{"compound": "Co3Pt", "space_group": "Pmmn", "method": "r2SCAN meta-GGA", "volume [Å³ per atom]": 12}
{"compound": "LaTiSiO4N", "space_group": "Cc, no. 9", "method": "r2SCAN+rVV10", "volume [Å³ per atom]": 12}
{"compound": "CuBeAuGeTe4", "space_group": "I-4", "method": "HSE06+D3", "volume [Å³ per atom]": 25}
{"compound": "CsHgGaTe3", "space_group": "C2/c, no. 15", "method": "r2SCAN+rVV10", "volume [Å³ per atom]": 38}
{"compound": "SrCu6O4", "space_group": "Pban", "method": "r2SCANh", "volume [Å³ per atom]": 15}
{"compound": "defect-spinel aluminium sulphide", "method": "r2SCAN meta-GGA", "volume [Å³ per atom]": 19}
{"compound": "CsLaSiO4", "space_group": "Pnma", "method": "r2SCAN meta-GGA", "volume [Å³ per atom]": 16}
{"compound": "K4Bi2O", "space_group": "I4/mmm, no. 139", "method": "vdW-DF3-opt2", "volume [Å³ per atom]": 28}
{"compound": "Cs2RbBaBiZrTe3", "space_group": "P2_1/c, no. 14", "method": "r2SCAN meta-GGA", "volume [Å³ per atom]": 51}
{"compound": "thionyl difluoride (SOF2)", "space_group": "P2_1/c, no. 14", "method": "HSE06+D3", "volume [Å³ per atom]": 17}
{"compound": "Bi7Te10I", "space_group": "P3m1, no. 156", "method": "r2SCAN+rVV10", "volume [Å³ per atom]": 36}
{"compound": "Ta3C", "space_group": "R-3c, no. 167", "method": "r2SCAN meta-GGA", "volume [Å³ per atom]": 15}